{"formula": "trigonal La2Y2Lu2O9", "sg": "P3m1", "case": "neutral copper interstitial, 45-atom cell", "xc": "PBE", "remark": "doubtful: the moment doesn't fit the electron count, so bands are partly filled on this k-mesh", "net spin moment of the cell [μB]": 0.875, "largest spin moment on one atom [μB]": 0.045}
{"formula": "monoclinic Al7P6As", "sg": "Cm", "case": "neutral aluminum-site vacancy (site 4 of 7), 42-atom cell", "xc": "HSE06", "remark": "doubtful", "net spin moment of the cell [μB]": 3}
{"formula": "trigonal Sc4GeTe7", "sg": "P-3m1", "case": "iodine replacing tellurium (site 4 of 4), 1 in 21", "xc": "rev-vdW-DF2", "remark": "doubtful: the moment doesn't fit the electron count, so bands are partly filled on this k-mesh", "net spin moment of the cell [μB]": 0.625, "largest spin moment on one atom [μB]": 0.061}
{"formula": "TiSiO4", "sg": "Cmmm", "case": "Ag substituting for Si, 1 in 4", "xc": "PBEsol", "remark": "doubtful", "net spin moment of the cell [μB]": 0.500, "largest spin moment on one atom [μB]": 0.161}